Within transition-state theory on r²SCAN+rVV10, an isolated Au adatom on Ru(0001) (remark: this method missed its lab check on barriers; the program warned about an electronic state; only a scale, as the barrier is under 3 kT) is found to have a rate per path of hopping in the easiest direction (250 °C) of 8.8e+10 s⁻¹ and a rate per path of hopping in the easiest direction (400 °C) of 1.5e+11 s⁻¹.